{"formula": "V2CSi", "sg": "Pmn21", "case": "keeping the Mo2CSi lattice", "xc": "BLYP", "density of states N(E) averaged over approximately E_F ± 0.2 eV [states/eV per atom]": 0.616}